Computed values

| Compound | System | Theory | Remark | Result |
|---|---|---|---|---|
| amorphous HfO2 with 6.7×10¹⁴ OH/cm² | reaction O-H* + HfCl4 → O-HfCl3* + HCl at a full inhibitor layer of iodoethane (bound by EtI → C2H5* + I*; 1.7 per nm²), 1.19 nm² cell | rev-vdW-DF2//r²SCAN+rVV10 | not checked against measurements; one patch of a glass that a learned potential made | transition-state energy (relative to the separated reactants) -0.38 eV; activation barrier (from the adsorbed state) 1.00 eV; shift of the transition-state energy by the inhibitor (inhibited less uninhibited surface, each at its best site) 0.93 eV; reaction energy (from the separated reactants to the adsorbed products) -0.57 eV; reaction energy (from the separated reactants to the separated products) -0.43 eV |
| amorphous SiO2 with 4.1×10¹⁴ OH/cm² | reaction O-H* + MoOF4 → O-MoOF3* + HF at a full inhibitor layer of acetic acid (bound by AcOH + OH* → C2H3O2* + H2O; 3.4 per nm²), 1.45 nm² cell | rev-vdW-DF2//r²SCAN+rVV10 | not checked against measurements; one patch of a glass that a learned potential made; the slab has a lower form | transition-state energy (relative to the separated reactants) 0.96 eV; activation barrier (from the adsorbed state) 1.83 eV; shift of the transition-state energy by the inhibitor (inhibited less uninhibited surface, each at its best site) 1.40 eV; reaction energy (from the separated reactants to the adsorbed products) 0.02 eV; reaction energy (from the separated reactants to the separated products) 0.25 eV |
| bare (0001) face of ruthenium | reaction Ru(chd)(CO)3 → Ru(chd)(CO)2* + CO* (Ru(chd)(CO)3 = tricarbonyl(1,3-cyclohexadiene)ruthenium) at a full inhibitor layer of butanal (bound by butanal → C4H7O* + ½ H2; 3.8 per nm²), less one molecule per cell,, 1.57 nm² cell | rev-vdW-DF2//r²SCAN+rVV10 | not checked against measurements; the inhibitors move aside, over an unknown barrier; the top may be a constrained point on the way into the layer | transition-state energy (relative to the separated reactants) 0.19 eV; shift of the transition-state energy by the inhibitor (inhibited less uninhibited surface, each at its best site) 3.62 eV |
| amorphous Al2O3 with 7.2×10¹⁴ OH/cm² | reaction [C2H5O]* + Hf(NMe2)4 → NMe2* + [C2H5O]Hf(NMe2)3 (Hf(NMe2)4 = tetrakis(dimethylamido)hafnium) at a full inhibitor layer of ethanol (bound by EtOH + OH* → C2H5O* + H2O; 5.4 per nm²), less one molecule per cell,, 1.11 nm² cell | rev-vdW-DF2//r²SCAN+rVV10 | not checked against measurements; from a constrained structure, not a true saddle; one patch of a glass that a learned potential made; the slab has a lower form | transition-state energy (relative to the separated reactants) 0.47 eV; activation barrier (from the adsorbed state) 1.24 eV |
| bare (110) face of tungsten | reaction HfCp(NMe2)3 → Hf(C5H5)(NMe2)2* + NMe2* (HfCp(NMe2)3 = (cyclopentadienyl)tris(dimethylamido)hafnium) at a full inhibitor layer of 3-hexyne (bound by hexyne → C6H9* + ½ H2; 3.4 per nm²), 1.48 nm² cell | optB88-vdW//r²SCAN+rVV10 | not checked against measurements; from a constrained structure, not a true saddle; the inhibitors move aside, over an unknown barrier | transition-state energy (relative to the separated reactants) 4.02 eV; activation barrier (from the adsorbed state) 5.02 eV; shift of the transition-state energy by the inhibitor (inhibited less uninhibited surface, each at its best site) 6.25 eV |
| amorphous Si3N4 surface with 4.3 NH2 nm⁻² and 4.3 NH nm⁻² | reaction N-H* + Ti(NMe2)4 → N-Ti(NMe2)3* + HNMe2 (Ti(NMe2)4 = tetrakis(dimethylamido)titanium) at a full inhibitor layer of acetic acid (bound by AcOH + NH2* → C2H3O2* + NH3; 4.3 per nm²), 1.16 nm² cell | r²SCAN+rVV10 | not checked against measurements; its edge-sharing tetrahedra may be unusually reactive; one patch of a glass that a learned potential made; the slab has a lower form | transition-state energy (relative to the separated reactants) 0.58 eV; activation barrier (from the adsorbed state) 1.45 eV; shift of the transition-state energy by the inhibitor (inhibited less uninhibited surface, each at its best site) 0.98 eV; reaction energy (from the separated reactants to the adsorbed products) 0.44 eV; reaction energy (from the separated reactants to the separated products) 0.30 eV |